Simulation summary

CsAg3Se2 (cesium silver selenide) (C2/m), V_Ag^0 (next to 7 Ag and 3 Se), 36-atom cell, from the pure elements by LDA (remark: doubtful: it includes the strain energy of another functional's geometry) => defect formation energy 0.74 eV
AgInP2Se6 (P-31c) by mBEEF => mean electron mass 0.25 electron masses
intermetallic CoPd8 (I4/mmm) by r2SCAN-L => density of states within about 0.4 eV of the Fermi level 1.165 states/eV per atom, spin polarisation near the Fermi level -29.16 %, largest spin moment on one atom 2.184 μB
CaAgAl6 (P4/mmm), neutral Ca vacancy, 32-atom cell by PBEsol => density of states within about 0.4 eV of the Fermi level 0.290 states/eV per atom
intermetallic Co4Pt3Pd (P4/mmm), Ir_Pt (site 1 of 2), 8.33% Ir by LDA (VWN) => density of states within about 0.4 eV of the Fermi level 1.291 states/eV per atom, spin polarisation near the Fermi level -46.91 %, net spin moment of the cell 34.52 μB, largest spin moment on one atom 1.853 μB
AgFeS2 (I-42d), Cu substituting for Ag, 1 in 16 by PBEsol (remark: doubtful) => net spin moment of the cell 0.118 μB, largest spin moment on one atom 2.823 μB
intermetallic Ta7In (Cmmm) by r²SCAN => density of states within about 0.4 eV of the Fermi level 0.800 states/eV per atom
RuTlTeO6 (P312), (11-20)-oriented surface, 10.5 Å film by r²SCAN => electron affinity 5.95 eV
Zr2BiO2 (zirconium bismuth oxide) (I4/mmm), Zr_Bi^0, 25-atom cell by AM05 => density of states within about 0.4 eV of the Fermi level 0.480 states/eV per atom
KZnP (potassium zinc phosphide) (P-6m2), Hg_Zn, 7.14% Hg by HSE06 => lattice constant a 4.102 Å, lattice constant c 5.158 Å, mean distance from the doped site to its 3 nearest neighbours 2.503 Å, change in volume per atom 1.025 %
intermetallic Ta5WRu4 (P4/mmm), (110)-oriented surface, 9.0 Å film by HSE06 => work function 4.69 eV
Zr2Ge, (100) film, about 8 Å thick by PBEsol => work function 3.63 eV